Y₃Pt₈Ag [R3m, no. 160] | DFT-r2SCAN | resistivity–mean free path product along the worst axis: 15.4 ×10⁻¹⁶ Ω m²
Ti₃Mn₄P₄ [Immm, no. 71] | DFT-r2SCAN | mean Ti Bader volume: 10.0 Å³ | mean Mn Bader volume: 11.0 Å³ | mean P Bader volume: 17.5 Å³
MgIn₄S₇ [P3̄m1, no. 164] | r2SCAN+rVV10 | V/N: 21.7 A^3/atom
Tl₂U₂O₇ [Imma, no. 74] | DFT-r2SCAN | U–O nearest-neighbor distance: 1.87 Å | Tl–O nearest-neighbor distance: 2.75 Å